{"compound": "HfTa2MoRe4", "space_group": "I4/mmm, tetragonal", "method": "r2SCAN", "incompressibility [GPa]": 283}
{"compound": "Sc2Ti2N3", "space_group": "R-3m, rhombohedral", "method": "r2SCAN", "formation energy per atom [eV/atom]": -1.82}
{"compound": "Li6O2Te", "space_group": "Fd-3m", "system": "(311) surface", "method": "r2SCAN", "surface energy [J/m²]": 0.65}
{"compound": "Zn3AsTe2", "space_group": "Cmc2_1, orthorhombic", "method": "r2SCAN", "elastic shear modulus [GPa]": 15, "Young's modulus E [GPa]": 41}
{"compound": "LaAgOTe", "space_group": "P4/nmm, tetragonal", "method": "r2SCAN", "elastic shear modulus [GPa]": 33, "Young's modulus E [GPa]": 85}
{"compound": "CaAg2MgF6", "space_group": "P2_1/c, monoclinic", "method": "HSE06", "calculated smallest direct gap [eV]": 4.41}
{"compound": "CuMg2O3", "space_group": "P2_1/c, monoclinic", "method": "r2SCAN+U+rVV10", "remark": "the magnetic order is undecided", "maximum local magnetic moment [Bohr magnetons]": 0.69, "net magnetization [T]": 0.21, "lowest energy among non-FM spin configurations, referenced to FM [meV per magnetic atom]": 0.0}
{"compound": "Na2Pt2In", "space_group": "P-3m1", "method": "r2SCAN+rVV10", "density [g cm⁻³]": 8.63, "decomposition energy ΔEd (compound minus competing phases) [meV per atom]": 93, "cohesive energy [eV/atom]": 3.75, "density of states at the Fermi level [per eV per atom]": 0.31}
{"compound": "ZrNb3In10", "space_group": "Amm2", "method": "r2SCAN", "elastic shear modulus [GPa]": 57, "Young's modulus E [GPa]": 142}
{"compound": "BaCu2O2", "space_group": "I41/amd", "system": "(001) surface", "method": "r2SCAN", "surface energy [J/m²]": 0.77}
{"compound": "Na6SrBr8", "space_group": "Fm-3m", "system": "Rb on Sr's site", "method": "r2SCAN+rVV10, against HSE06's band edges", "deepest defect energy level (above the VBM or below the CBM, whichever is closer) [eV]": 1.46, "acceptor ionization energy ΔEA from the valence band edge [eV]": 1.46, "classical barrier for nonradiative carrier capture [eV]": 0.95, "photon energy at the acceptor emission maximum [eV]": 2.45}
{"compound": "ThPaC2 (10-14)", "space_group": "R-3m, rhombohedral", "method": "r2SCAN+rVV10", "surface energy [J/m²]": 1.25}
{"compound": "C15 HfMo2", "method": "r2SCAN", "incompressibility [GPa]": 205}
{"compound": "ordered In0.9375Ga0.0625N", "space_group": "P3m1, trigonal", "method": "HSE06", "calculated electronic band gap [eV]": 0.79}
{"compound": "Ba3HgFe4(SO4)8", "space_group": "P-3, trigonal", "method": "r2SCAN+U", "atomic volume [A^3/atom]": 13.5}
{"compound": "KNaCdTe2", "space_group": "Cmc2_1, orthorhombic", "method": "r2SCAN+rVV10", "atomic volume [A^3/atom]": 32.6}
{"compound": "Cr2GeO6", "space_group": "P4_2/mnm, tetragonal", "system": "u: 8.0, double counting: following, kelvin: 600", "method": "r2SCAN+DMFT at 600 K with U = 8 eV", "share of the density of states projected onto magnetic ions at the poorer gap edge in dynamical mean-field theory (0 if there is no gap or a wide band sets it) [%]": 0.00}
{"compound": "Ca2Cu2Ga (211)", "space_group": "Immm, orthorhombic", "method": "r2SCAN", "surface energy [J/m²]": 0.89}
{"compound": "Ba3GaTe4Cl", "space_group": "I4/mcm, tetragonal", "method": "r2SCAN+rVV10", "elastic shear modulus [GPa]": 19, "Young's modulus E [GPa]": 48}
{"compound": "LaZnSbO (110)", "space_group": "P4/nmm, tetragonal", "method": "r2SCAN", "r²SCAN adsorption energy E_ads of molecularly adsorbed H2 [eV]": -0.10}
{"compound": "CdP2O6N2H6 (40-1)", "space_group": "P2_1, monoclinic", "method": "r2SCAN+D4", "surface energy [J/m²]": 0.67}
{"compound": "NaMoSeS", "space_group": "P-1, triclinic", "method": "r2SCAN", "elastic shear modulus [GPa]": 47, "Young's modulus E [GPa]": 116}
{"compound": "EuIn30SnAs32", "space_group": "P-43m, cubic", "method": "r2SCAN+rVV10", "remark": "the magnetic order is undecided", "net spin moment [μB/atom]": 0.11}
{"compound": "Sc2ON (101)", "space_group": "I4_1/amd, tetragonal", "method": "PBEsol", "work function Φ [eV]": 2.02}